Simulation summary

CsRbRuO₄ in P2₁/m by r²SCAN shifted to the HSE06 gap -> refractive index at 589 nm (nearly perpendicular to the ab plane) 1.87, refractive index at 589 nm (at 5° from a) 1.92, refractive index at 589 nm (nearly perpendicular to the ac plane) 1.94
TbDyO₂(CN₂) in P3m1 by r²SCAN shifted to the HSE06 gap -> refractive index at 589 nm (across c) 1.87, refractive index at 589 nm (along c) 2.22
SrFeIO6 in P312 by r²SCAN shifted to the HSE06 gap -> refractive index at 589 nm (across c) 1.92, refractive index at 589 nm (along c) 1.80
Hg₂CdO₂(SO₄) in P-1 by r²SCAN shifted to the HSE06 gap -> refractive index at 589 nm (at 27° from c) 1.82, refractive index at 589 nm (nearly perpendicular to the ac plane) 1.92, refractive index at 589 nm (along a) 2.03